First-principles data

Q: What does r2SCAN meta-GGA give for trigonal B6AsN5 [P31m]?
A: The reciprocal of the direction-averaged inverse hole effective mass is 0.628 mₑ, the ω_max(Γ) of the simulation cell is 1045 1/cm and the E_mix (ref. BN and BAs, both P63mc) is 451.7 meV per atom.

Q: What does r2SCAN meta-GGA give for orthorhombic Cd4SSe2Te [Pmm2]?
A: The calculated band-gap energy is 0.9 eV.

When CoSi2 (Fm-3m) is measured, the plasma energy is 5.8 eV (optical).
Q: What does DFT (PBEsol) give for fluorite-type CoSi2?
A: The N(E) within ~0.2 eV of EF is 0.343 states/eV per atom, the ⟨vF⟩ is 7.513 10⁵ m/s, the directionally averaged bare plasma frequency is 6.443 eV and the direction-averaged resistivity scaling figure of merit (ρ0λ) is 9.286 10⁻¹⁶ Ω m².

Q: What does r2SCAN meta-GGA give for tetragonal Ag5Cu [P4/mmm]?
A: The unit-cell parameter a is 2.865 angstrom, the unit-cell edge length c is 11.92 angstrom, the volumetric mass density is 10.23 g/cc and the average nearest-neighbor distance ⟨dNN⟩ is 2.776 angstrom.

Task: estimate the r2SCAN meta-GGA result for BNbO4 [F-43m] (+2% biaxial strain in the (001) plane) (remark: without LO-TO splitting).
Answer: highest-frequency Γ mode without LO–TO splitting 1115 1/cm

Q: What does DFT (PBEsol) give for rhombohedral Ca4N2ClI [R-3m] (+2.4% (11-20) biaxial strain, out-of-plane dimension fixed)?
A: The lowest zone-centre optic mode frequency (negative when imaginary) is 55.33 1/cm.

Task: estimate the HISS result for B2 RhGa [Pm-3m].
Answer: N(E) within ~0.2 eV of EF 0.211 states/eV per atom and ⟨vF⟩ 7.163 10⁵ m/s

Task: estimate the HSE06 hybrid DFT result for tetragonal SrMg2SnSi [I4mm].
Answer: lowest zone-centre optic mode frequency (negative when imaginary) 58.71 1/cm

Q: What does DFT (PBEsol) give for Ga7P3As2Sb2 [R3m] (+3.6% shear strain between [11-20] and [0001])?
A: The lowest zone-centre optic mode frequency (negative when imaginary) is 30.58 1/cm.

Task: estimate the PET-OMat-S (machine-learned potential) result for monoclinic Na6Ga2As3P [Cm].
Answer: bulk modulus 23 GPa

Q: What does PET-MAD-S 1.6 (machine-learned potential) give for rhombohedral In2Al5As4Bi3 [R3m]?
A: The lowest zone-centre optic mode frequency (negative when imaginary) is 21.87 1/cm.

Task: estimate the RPA@r2SCAN result for trigonal B4N2PAs [P3m1].
Answer: E_f -0.2 eV per atom

Task: estimate the DFT (PBEsol) result for orthorhombic BaSrMgAs2 [Cmc21] (at 1.5 GPa) (remark: doubtful).
Answer: mean high-frequency relative permittivity 9.410 and n_avg (long-wavelength limit, mean over directions) 3.067

Q: What does HSE06 hybrid DFT give for HfV2WN4 [Pmm2] (on the lattice of HfNb2WN4)?
A: The calculated band-gap energy is 0.0 eV.

Task: estimate the HSEsol result for tetragonal CuAl5 [I4/mcm].
Answer: average volume per atom 16 A^3/atom

Task: estimate the DFT-LDA result for tetragonal PdPtNi2 [P4/mmm] (remark: doubtful).
Answer: average volume per atom 12 A^3/atom